compound, space group, functional, result
tetragonal Ta5W2C5, P4/nmm, r2SCAN, shear modulus 211 GPa; Young's modulus 522 GPa
orthorhombic BaLaPd2, Pmmn, r2SCAN, volume 28.4 Å³ per atom
tetragonal In4SbTe3, I4/mmm, r2SCAN+rVV10, density 6.89 g/cm³; energy above competing phases 42 meV/atom; cohesive energy 2.95 eV/atom; states at Fermi level 0.33 per eV per atom
monoclinic La3Ru2Sn3, C2/m, r2SCAN, magnetic moment 0.00 μB per atom
monoclinic LiSc6HfTa2C6Cl6, C2/m, r2SCAN, density 5.41 g/cm³; energy above competing phases -31 meV/atom; cohesive energy 6.17 eV/atom; states at Fermi level 0.14 per eV per atom
orthorhombic ZnUO4, Imma, r2SCAN, shear modulus 52 GPa; Young's modulus 136 GPa
cubic Mn4Ir7Si6, Im-3m, r2SCAN, volume 14.4 Å³ per atom
orthorhombic Sr2Al2O5, Ima2, "r2SCAN+U ΔSCF, scaled to measurement", estimated energy of Ce³⁺'s lowest 4f-5d absorption 3.44 eV